BaIr2In2 [I4/mmm] was studied in r2SCAN, where its bare intraband plasma frequency ħω_p equals 4.16 eV, its unscreened plasma energy (minimum over polarisation directions) equals 3.65 eV, its lowest bulk plasmon energy equals 11.93 eV, its solar absorptance α_s (opaque) equals 45 %, its luminous transmittance of a 10 nm thick film equals 25 % and its spectral extent of optical hyperbolicity equals 0.00 eV.